First-principles data

Calculations on Cr replacing Nb (CrNb) in SnNbS4 in No. 156 (substituted fraction x = 1/4) with PET-OMat-S (machine-learned potential) (remark: doubtful: it includes the strain energy of another functional's geometry) yield a ΔE_sub of 1.09 eV.
With PBE+D3(BJ), we obtain for a (11-20)-oriented surface of Ga2CO in No. 156 (film thickness 10.0 Å) a workfunction of 4.84 eV.
Calculations on half-Heusler TiCoSb with PET-OMat-S (machine-learned potential) yield an E_f of -0.66 eV atom⁻¹.
Calculations on a (100)-oriented surface of Zr2N in No. 136 (film thickness 10.7 Å) with LDA yield a workfunction of 2.79 eV.
With r²SCAN, we obtain for a (010)-oriented surface of AgInSn in No. 38 (film thickness 3.5 Å) a workfunction of 4.06 eV.
With PBE0, we obtain for a neutral missing N atom (VN) (site 1 of 2) in β-Ge3N4 in No. 176 (28-atom supercell) (remark: doubtful) a net μ_spin per cell of 0.250 Bohr magnetons and a max. atomic spin moment m_s of 0.036 Bohr magnetons.
Calculations on TiMo7N8 in No. 156 with r²SCAN yield an average DOS within approximately ±0.4 eV of the Fermi level of 0.437 states/eV per atom.
Calculations on GeSi2N4 in No. 122 with PET-OMat-S (machine-learned potential) yield an E_f of -0.73 eV atom⁻¹.
With GGA-PBEsol, we obtain for BaIn2Al2 in No. 44 a lattice constant a of 4.727 Å, a unit cell dimension b of 4.737 Å, a unit cell dimension c of 11.55 Å, a mass per unit volume of 5.406 g/cm³, an average nearest-neighbor distance of 2.906 Å and a smallest interatomic separation of 2.706 Å.
Calculations on vanadium replacing Ta in anti-CdI2-type Ta2C (substituted fraction x = 1/18) with GGA-PBEsol yield a lattice constant a of 3.087 Å, a unit cell dimension c of 4.907 Å, a mean dopant-site bond length (CN = 3) of 2.098 Å and a lattice volume change on a per-atom basis of -1.001 %.
Calculations on a sheet of SnSSe in P3m1 (1 layer) with PBE+D3(BJ) yield a cleavage energy of 0.34 J/m2.
Calculations on WMo2Si6 in No. 21 with GGA-PBEsol yield an E_f of -0.51 eV atom⁻¹.
Calculations on AlIn3Ga2As6 in P1 with GGA-PBEsol yield an average nearest-neighbor distance around Al (CN = 4) of 2.481 Å.
With GGA-PBE, we obtain for a neutral Mo interstitial in WMo3S8 in Pmm2 (24-atom cell) (remark: doubtful) a net μ_spin per cell of 0.186 Bohr magnetons and a max. atomic spin moment m_s of 0.078 Bohr magnetons.
Calculations on HfCl4 in No. 13 with GGA-PBEsol (remark: doubtful: it includes the strain energy of another functional's geometry) yield an E_f of -1.95 eV atom⁻¹. As measured, it has a formation enthalpy of -991 kJ/mol, or -2.05 eV/atom.
With GGA-PBEsol, we obtain for CuAu-ordered InAlAs2 in P-4m2 (under -2.4% of biaxial strain in the (001) plane) a lattice constant a of 4.058 Å and a unit cell dimension c of 6.025 Å.
With LDA, we obtain for a neutral missing As atom (VAs) (site 4 of 7) in In4Ga3As7 in No. 8 (vs. pure elements, 42 atoms/cell) (remark: doubtful: it includes the strain energy of another functional's geometry) an E_f of 2.88 eV.
Calculations on a (010)-oriented surface of TiPtSi2 in No. 11 (film thickness 5.6 Å) with GGA-PBEsol yield a workfunction of 4.31 eV.
With MACE-MPA-0 (machine-learned potential), we obtain for MgZnSi2O6 in C2/c a bulk modulus B_0 of 93 GPa.
With PET-OMAD-S (machine-learned potential), we obtain for a (11-20)-oriented surface of ordered HgS0.5Se0.5 in No. 156 (film thickness 4.2 Å) a surface energy σ of 0.14 J/m2.
Calculations on CuGaSSe in No. 156 with GGA-PBE (remark: doubtful: it includes the strain energy of another functional's geometry) yield an E_f of -0.39 eV atom⁻¹.
Calculations on As replacing C (AsC) (site 2 of 2) in Si2CGe in No. 160 (substituted fraction x = 1/8) with GGA-PBEsol yield a lattice constant a of 3.527 Å, a mean dopant-site bond length (CN = 4) of 2.417 Å and a lattice volume change on a per-atom basis of 6.202 %.
With GGA-PBEsol, we obtain for a (110)-oriented surface of BeZnO2 in No. 122 (film thickness 7.5 Å) an electron affinity of 3.61 eV.
With r2SCAN+rVV10, we obtain for SnPb3Te4 in No. 221 an E_f of -0.43 eV atom⁻¹.
Calculations on a (110)-oriented surface of beta-tin Si (film thickness 16.9 Å) with SCC-DFTB (tight binding) yield a surface energy σ of 1.09 J/m2. Experimentally, Si (Fd-3m) has a surface energy of 1.81 J/m² (single crystal, (110) face, double cantilever beam).
With GGA-PBE, we obtain for Al6P3SbAs2 in No. 6 an average volume per atom of 23.1 Å3/atom.
Calculations on a (010)-oriented surface of SiO2 in No. 9 (film thickness 13.1 Å) with LDA yield an E_vac − E_VBM of 6.79 eV. Experimentally, SiO2 (amorphous) has an ionisation energy of 9.4 eV.
With LDA, we obtain for Nb6BC3 in C2 an average DOS within approximately ±0.4 eV of the Fermi level of 0.412 states/eV per atom.
Calculations on AlIn2Ga9Se12 in No. 157 with PBE+D3(BJ) yield an E_f of -0.55 eV atom⁻¹.
With r²SCAN, we obtain for a nanosheet of ordered MoTe1.5S0.5 in No. 8 (1L) a calculated energy gap of 1.19 eV.
Calculations on a (110)-oriented surface of chalcopyrite AgAlSe2 in No. 122 (film thickness 6.4 Å) with PET-MAD-S 1.6 (machine-learned potential) yield a surface energy σ of 0.43 J/m2.
With HSE, we obtain for a neutral Nb vacancy (site 1 of 3) in TaNb3N4 in Pmm2 (32-atom cell) (remark: doubtful: the step to a band edge, which was taken from another method's bands, may not hold here) a calculated HOMO-LUMO gap of 0.000 eV.